## Hf3SSe2Te3 in P3m1
HSE06+D3(BJ) results
cell volume per atom: 25.4 A^3/atom

## Sn2PtS3Se3 in P3m1, P = 2 GPa
rVV10 results
cell volume per atom: 22.4 A^3/atom

## Rb4H3Cl in Pm-3m
DFT (r2SCAN) results
cell volume per atom: 31.0 A^3/atom

## ZrCuSiAs-type LaZnAsO in P4/nmm
PET-MAD-S 1.6 (machine-learned potential) results
cell volume per atom: 19.0 A^3/atom